First-principles data

In the lab, GaLaO3 (Pnma) shows a band gap of 4.4 eV (orthorhombic perovskite) and a density of 7.208 g/cm³ (perovskite, from unit-cell volume). When orthorhombic perovskite GaLaO3 is calculated with hybrid DFT (HSE06), the calculated minimum vertical gap between the valence and conduction bands is 5.56 eV, the density is 7.23 g cm⁻³ and the formation energy ΔE_cp relative to the most competing phases is 14 meV atom⁻¹.